| Compound | Symmetry | Case | Functional | Ionization energy [eV] |
|---|---|---|---|---|
| PdSeI2 | P-1 | (110) surface plane, 10.7 Å film | HSE06 | 6.24 |